| Formula | System | Functional | Remark | Result |
|---|---|---|---|---|
| α-cristobalite SiO2(101) with 4.9 single silanols per nm² | reaction O-WCl5* + NH3 → O-WCl4(NH2)* + HCl (co-reactant's ligand exchange; following O-H* + WCl6 → O-WCl5* + HCl; the grafted W is bonded to one O of the surface), 1.63 nm² cell | transition-state theory on HSE06-D3(BJ)//r²SCAN+rVV10 with a ωB97M-V cluster correction | r2SCAN+rVV10 missed its lab check on barriers; this method's largest rise lies between other states | decadic logarithm of the unimolecular rate constant (s⁻¹) for reaction of the adsorbed complex at 300 °C 3.9; decadic logarithm of the unimolecular rate constant (s⁻¹) for reaction of the adsorbed complex at 400 °C 5.2 |
| a-Si₃N₄ with 4.3 NH₂/nm² and 4.3 NH/nm² | etch step (*N)SiF3 + HF(g) + H2O(g) → *NH + H2O(g) + SiF4(g) (HF breaking the last Si-N back bond, with H2O as the proton's relay; once the site has reacted with 2 HF), initial d(Si-F) = 1.58, 1.58, 1.58 Å and d(Si-N) = 1.67 Å at the reacting Si, 1.67 Å bond broken, cell area 1.16 nm² | transition-state theory on HSE06-D3(BJ)//r²SCAN+rVV10 | r2SCAN+rVV10 missed its lab check on barriers; a proton is already shared or passed in the adsorbed state; its edge-sharing tetrahedra may be unusually reactive; one patch of a glass that a learned potential made; one site of one small amorphous model; the surface is metastable, as it has a lower form | decadic logarithm of the barrier-crossing rate constant in s⁻¹ from the adsorbed state at 25 °C -13.3; decadic logarithm of the barrier-crossing rate constant in s⁻¹ from the adsorbed state at 250 °C -2.7; decadic logarithm of the barrier-crossing rate constant in s⁻¹ from the adsorbed state at 600 °C 2.9 |